DFT results

Calculations on Li2Ga2Se3Te [C2] (-2% biaxial strain in the (010) plane) with r2SCAN yield a first-shell Li bond distance (max.) of 2.727 angstrom and a strain along the (010) plane normal of 2.068 %. Calculations on LiTa2 [P21/m] (at 20 GPa) with r2SCAN yield a first-shell Li bond distance (max.) of 3.392 angstrom and a volume strain εV of -17.49 %. With r2SCAN, we obtain for ordered Cs0.5Li0.5CuBr2 [I222] (+0.5% uniaxial strain along [100]) a first-shell Li bond distance (max.) of 2.556 angstrom and an average transverse strain of -0.182 %. Calculations on LiNb3O8 [Cm] (at 8 GPa) with r2SCAN yield a first-shell Li bond distance (max.) of 2.064 angstrom and a volume strain εV of -5.777 %. With HSE06, we obtain for ordered LiIn0.5Al0.5Se0.5S1.5 [P1] (-0.8% biaxial strain in the (001) plane) a first-shell Li bond distance (max.) of 2.547 angstrom and a strain along the (001) plane normal of 0.952 %. With r2SCAN, we obtain for AuCaLi [Imm2] (at 4.5 GPa) a first-shell Li bond distance (max.) of 3.249 angstrom and a volume strain εV of -8.492 %. Calculations on Li3O4Rh [Cmmm] (+2% biaxial strain in the (010) plane) with HSE06 yield a first-shell Li bond distance (max.) of 2.272 angstrom and a strain along the (010) plane normal of -1.570 %.